formula & space group & system & method & remark & electron affinity (EA) [eV] \\
\hline
cadmium tin telluride CdSn$_{4}$Te$_{5}$ & I4/m & (100) surface, 14.8-Å-thick slab & HSE & doubtful & 4.1 \\
HfSnSSe$_{3}$ & - & neutral selenium monovacancy (V$_{\mathrm{Se}}$) (site 2 of 3) in a sheet, calculated in a cell of 24 atoms & r²SCAN & - & 5.0 \\
TlCdFBr$_{2}$ & P2$_{1}$/m & freestanding sheet, 2-layer-thick film & rev-vdW-DF2 & - & 3.7 \\
SnGeSe$_{3}$ & P2$_{1}$/c & freestanding sheet, 1-layer & HISS & - & 3.6 \\
ordered Cd$_{0.8}$Zn$_{0.2}$S$_{0.8}$Te$_{0.2}$ (100) & I$\bar{4}$m2 & 6.2-Å-thick slab & GGA-PBEsol & - & 4.1 \\
LaBrI$_{2}$ (110) & P2$_{1}$/m & 11.6-Å-thick slab & r²SCAN & - & 4.1 \\
Th$_{2}$S$_{2}$SeH$_{2}$ & - & thorium-site cerium (Ce$_{\mathrm{Th}}$) in a sheet, Ce doping level: 12.5% & HSE & doubtful & 5.5 \\
stannite Cu$_{2}$CdSiTe$_{4}$ (100) & - & 12.2-Å-thick slab & GGA-PBEsol & - & 4.6 \\